DFT results

Crystal & Theory & Result \\
\hline
the gas-phase protolysis W(OH)F5 + H2O → W(OH)2F4 + HF & ωB97X-D3(BJ) & activation entropy at 298 K and 1 bar (from separated reactants, singlet path) -178.0 J/(mol K); zero-point contribution to the activation enthalpy (from separated reactants, singlet path) 8.6 kJ/mol \\
cyclo-C(CC)CCHCHCH_ads at the Al/Ru-terminated RuAl(110) surface & rev-vdW-DF2 & net Bader charge on the adsorbate -1.59 e; work function change on adsorption (one adsorbate per 1.01 nm²) -0.46 eV; highest harmonic wavenumber of the adsorbate 3126 cm-1 \\